Simulation summary

* CsNa2YBi2 (space group P2/c, No. 13): r2SCAN meta-GGA formation energy from the elements -0.72 eV per atom
* CoPd5Si3 (space group Amm2, No. 38): GGA-PBEsol formation energy from the elements -0.63 eV per atom